N segregated at the fcc Ir Σ5 (210)[001] symmetric tilt GB (interstitial, 1.21 solute atoms/nm²) was studied in r2SCAN, where its shortest N–Ir interatomic distance equals 1.96 Å, its nitrogen solute charge by Bader partitioning equals -0.90 e and its Δδ_n (normal expansion, relative to clean GB) equals 0.04 Å. Nitrogen trapped by the silicon vacancy in IrSi (space group Pnma) (N coordination: 4 Ir, host Ir off-site) was studied in r2SCAN, where its minimum N-Ir distance equals 1.99 Å, its d(N–V_Si) with the vacancy at the nearest ideal Si site equals 1.02 Å and its off-centre distance of N from the nearest Ir vacancy site equals 2.8 Å.